Computed values

Within MS1, NbMoSe3Te [P3m1] (-3% biaxial strain in the (0001) plane, other dimensions held) is found to have an electronic density of states near the Fermi level (within about 0.2 eV) of 0.546 states/eV per atom.

Within r2SCAN, Ga$_{5}$P$_{2}$As$_{2}$Sb [R3m] ((10-10)-plane biaxial strain: +1%) is found to have a lowest zone-center optical phonon frequency (negative if imaginary) of 41.51 cm-1.

Ga$_{2}$S$_{2}$Se [Imm2] was studied in PET-OMAD-S (machine-learned potential), where its G$_{VRH}$ equals 24.57 GPa, its aggregate Young's modulus Y (VRH) equals 58.75 GPa, its Poisson's ratio (Voigt–Reuss–Hill average) equals 0.196, its v$_{L}$ (polycrystal) equals 3.922 km/s, its polycrystalline shear wave velocity equals 2.412 km/s and its Debye temperature Θ$_{D}$ from the average sound velocity equals 281.9 K.

Within EAM (force field), PtCuAl [Ama2] is found to have a V/N of 13.7 A^3/atom.